Computed values

Formula & Space group & Functional & Result \\
\hline
monoclinic C$_6$H$_4$BO$_2$Br & C2/c & r2SCAN+rVV10 & elastic constant C$_{46}$ 0.3 GPa \\
orthorhombic LiCaBi & Pnma & r2SCAN+rVV10 & elastic constant C$_{11}$ 77.6 GPa; elastic constant C$_{12}$ 19.2 GPa; elastic constant C$_{13}$ 10.4 GPa; elastic constant C$_{22}$ 80.2 GPa; elastic constant C$_{23}$ 30.0 GPa; elastic constant C$_{33}$ 50.6 GPa \\
orthorhombic CaLaRh$_2$In$_4$ & Amm2 & DFT (r2SCAN) & elastic constant C$_{11}$ 101 GPa; elastic constant C$_{12}$ 79.5 GPa; elastic constant C$_{13}$ 57.6 GPa; elastic constant C$_{22}$ 118 GPa; elastic constant C$_{23}$ 50.9 GPa; elastic constant C$_{33}$ 110 GPa \\
monoclinic Ca$_2$InBiSb & P2$_1$/m & r2SCAN+rVV10 & elastic constant C$_{46}$ 2.1 GPa \\
tetragonal Al$_2$AsSe$_4$ & P4/nnc & r2SCAN+rVV10 & elastic constant C$_{11}$ 59.3 GPa; elastic constant C$_{12}$ 2.3 GPa; elastic constant C$_{13}$ 14.9 GPa; elastic constant C$_{33}$ 106 GPa; elastic constant C$_{44}$ 20.7 GPa; elastic constant C$_{66}$ 17.0 GPa \\
trigonal Nb$_3$Mn$_8$Ir & P3m1 & DFT (r2SCAN) & elastic constant C$_{11}$ 222 GPa; elastic constant C$_{12}$ 27.1 GPa; elastic constant C$_{13}$ 54.9 GPa; elastic constant C$_{33}$ 271 GPa; elastic constant C$_{44}$ 81.6 GPa; elastic constant C$_{14}$ 0.9 GPa \\
tetragonal Ag$_2$ScInS$_4$ & I$\bar{4}$ & DFT (r2SCAN) & elastic constant C$_{11}$ 67.7 GPa; elastic constant C$_{12}$ 53.7 GPa; elastic constant C$_{13}$ 54.7 GPa; elastic constant C$_{33}$ 70.3 GPa; elastic constant C$_{44}$ 15.8 GPa; elastic constant C$_{66}$ 17.9 GPa \\
tetragonal Sr$_2$TaPt$_7$P$_3$ & I$\bar{4}$m2 & DFT (r2SCAN) & elastic constant C$_{11}$ 207 GPa; elastic constant C$_{12}$ 119 GPa; elastic constant C$_{13}$ 128 GPa; elastic constant C$_{33}$ 238 GPa; elastic constant C$_{44}$ 71.2 GPa; elastic constant C$_{66}$ 16.0 GPa \\
BaSr5Mg4 & P4/mmm & DFT (r2SCAN) & elastic constant C$_{11}$ 25.8 GPa; elastic constant C$_{12}$ 11.6 GPa; elastic constant C$_{13}$ 12.1 GPa; elastic constant C$_{33}$ 24.7 GPa; elastic constant C$_{44}$ 14.5 GPa; elastic constant C$_{66}$ 14.8 GPa \\
cubic cadmium peroxide & - & DFT (r2SCAN) & elastic constant C$_{11}$ 188 GPa; elastic constant C$_{12}$ 95.6 GPa; elastic constant C$_{44}$ 35.3 GPa \\
orthorhombic TmWC$_2$ & Pnma & DFT (r2SCAN) & elastic constant C$_{11}$ 411 GPa; elastic constant C$_{12}$ 134 GPa; elastic constant C$_{13}$ 151 GPa; elastic constant C$_{22}$ 342 GPa; elastic constant C$_{23}$ 150 GPa; elastic constant C$_{33}$ 415 GPa \\
Mg8In2Ga & C2/m & DFT (r2SCAN) & elastic constant C$_{11}$ 74.4 GPa; elastic constant C$_{12}$ 29.8 GPa; elastic constant C$_{13}$ 31.7 GPa; elastic constant C$_{22}$ 74.7 GPa; elastic constant C$_{23}$ 30.4 GPa; elastic constant C$_{33}$ 69.5 GPa \\